Simulation summary

La2TeS in No. 166
functional: r2SCAN+rVV10
unscreened plasma energy of free electrons: 2.19 eV
least unscreened plasma energy over polarisations: 1.20 eV
lowest plasmon: 11.09 eV
plasmonic quality −ε1/ε2 at 633 nm: 0.40
sunlight absorbed by an opaque piece: 51 %
daylight through a 10 nm film: 74 %

In2BiTe4 in No. 126
functional: r2SCAN+rVV10 shifted to the HSE06 gap
refractive index at 589 nm (across c): 4.29
refractive index at 589 nm (along c): 3.88

Ba4GeSi in No. 166
functional: DFT-r2SCAN
electron density of states mass: 2.2 m_e
effective density of conduction states at 300 K: 8e+19 per cm³
distance to the next conduction band: 0.32 eV
hole mass: 0.83 m_e
hole density of states mass: 2.5 m_e
effective density of valence states at 300 K: 9.8e+19 per cm³

Sr5(PO4)3Cl in P63/m
functional: DFT-r2SCAN
distance to the next valence band: 0.00 eV

Y3Se2S in No. 71
functional: DFT-r2SCAN
field gradient Vzz (Se): -2.20 ×10²¹ V/m²
field gradient's asymmetry (Se): 0.80
field gradient Vzz (S): 1.66 ×10²¹ V/m²
field gradient's asymmetry (S): 0.30
quadrupole coupling size (S): 2.78 MHz
highest NQR line (S): 1.41 MHz

CrTb3Se6 in No. 58
functional: DFT-r2SCAN
Curie temperature without 4f moments: 50 K
mean field temperature without 4f moments: 135 K
Curie Weiss temperature without 4f moments: 126 K
magnon bandwidth: 47 meV
spin wave stiffness: 47 meV Å²
exchange stiffness: 0.25 pJ/m

HfBaS3 in No. 12
functional: r2SCAN+rVV10
gap slope with pressure: -97.2 meV/GPa
calculated gap slope with log volume: 4.40 eV
calculated least direct gap slope with log volume: 4.76 eV
hydrostatic bulk modulus: 45.3 GPa

MgC2 in P42/mnm
functional: DFT-r2SCAN
electron mass (in the ab plane): 0.33 m_e
electron mass (along c): 1.3 m_e

Zr4ZnAlN2 in P-6m2
functional: DFT-r2SCAN
colour CIELAB (L*): 76
colour CIELAB (a*): 0.00
colour CIELAB (b*): -3
colour CIELAB (C*): 3

Ga4Co5Y2 in No. 69
functional: DFT-r2SCAN
mean Bader charge (Y): 1.73 e
mean Bader charge (Co): -0.51 e
mean Bader charge (Ga): -0.23 e

YGe2TaO8 in No. 119
functional: DFT-r2SCAN
electrons per atom (filled shells, Ta 5d): 2.3
band centre from the valence band top (filled shells, Ta 5d): -3.65 eV
electrons per atom (filled shells, O 2p): 5.0
band centre from the valence band top (filled shells, O 2p): -2.18 eV

Sn3Rh9Y3P2 in No. 189
functional: DFT-r2SCAN
bulk modulus: 168 GPa

VSrO3 in No. 140
functional: r2SCAN+U
log moment slope with log volume: 0.89
hydrostatic bulk modulus: 176 GPa

Al8Mg in No. 139
functional: DFT-r2SCAN
interband ε2 (3 eV): 7.1
interband ε2 (5 eV): 1.4

ThCr2CsO8 in No. 2
functional: r2SCAN+U
electron effective mass: 3.30 electron masses

SrRhAl4 in Pmma
functional: DFT-r2SCAN
elastic constant (C11): 130 GPa
elastic constant (C12): 63.8 GPa
elastic constant (C13): 30.3 GPa
elastic constant (C22): 141 GPa
elastic constant (C23): 39.7 GPa
elastic constant (C33): 86.0 GPa

InPt2AcLi in No. 119
functional: DFT-r2SCAN
resistivity times mean free path along worst axis: 19.6 ×10⁻¹⁶ Ω m²

TlGeCl3 in No. 11
functional: r2SCAN+rVV10 shifted to the HSE06 gap
refractive index at 589 nm (along b): 2.10
refractive index at 589 nm (at 24° from c): 2.11
refractive index at 589 nm (at 11° from a): 2.17

MoVAs2 in No. 26
functional: DFT-r2SCAN
mean Bader charge (V): 1.10 e
mean Bader charge (Mo): 0.67 e
mean Bader charge (As): -0.89 e

RbTlCdBr6 in P312
functional: r2SCAN+rVV10
electron mass (in the ab plane): 0.84 m_e
electron mass (along c): 0.80 m_e

Ga2BiCaO6 in No. 146
functional: DFT-r2SCAN
field gradient Vzz (Ca): 3.13 ×10²¹ V/m²
field gradient's asymmetry (Ca): 0.00
quadrupole coupling size (Ca): 3.09 MHz
highest NQR line (Ca): 0.662 MHz
field gradient Vzz (Bi): -5.45 ×10²¹ V/m²
field gradient's asymmetry (Bi): 0.00

Al5CuHf in No. 123
functional: DFT-r2SCAN
volume: 16.4 Å³ per atom

RhLiSe2 in No. 164
functional: DFT-r2SCAN
formation energy: -0.87 eV per atom

LaK2Br5 in No. 62
functional: r2SCAN+rVV10
formation energy: -2.18 eV per atom